Calculated properties

GW (G0W0 from HSE06) predicts that hexagonal PbZnSe2 (P63mc) has a calculated lowest direct band-gap energy E_dir of 2.160 eV. DFT (r2SCAN) gives a neutral O vacancy (VO) (next to 2 Ti) in orthorhombic perovskite BaTiO3 (30-atom cell) an average displacement of first-nearest-neighbor atoms away from the defect site of 0.094 angstrom and a max. displacement of host atoms of 0.120 angstrom. DFT (r2SCAN) predicts that CuInSnTeSe3 (P1) has a directionally averaged hole effective mass (harmonic mean) of 0.204 mₑ and a mixing energy relative to CuInSnTe4 and CuInSnSe4 in the I-4 structure of 7.549 meV/atom. hybrid DFT (HSE06) predicts that a (110) film of Y2CuGa (about 7 Å thick, with Al for the outermost Ga) has a mean density of states in a window of roughly ±0.2 eV centred on E_F of 0.470 states/eV per atom. DFT (r2SCAN) gives ScHfAg (Pnma) an average volume per atom of 21 Å³ per atom. r2SCAN+rVV10 gives orthorhombic Pb2CdTe3(001) surface (Immm) (13.2 Å film) an E_surf of 0.5 J m-2. hybrid DFT (HSE06) predicts that a neutral H vacancy (VH) in tetragonal KCuH2 (I-42d) (32-atom cell) has a calculated energy of the lowest unoccupied state relative to the highest occupied state of 0.848 eV, a M_tot per cell of 1 Bohr magnetons and a maximum spin magnetic moment on a single atom of 0.064 Bohr magnetons. PET-OMat-S (machine-learned potential) gives CuGaTe2 (P3m1) an average volume per atom of 28 Å³ per atom.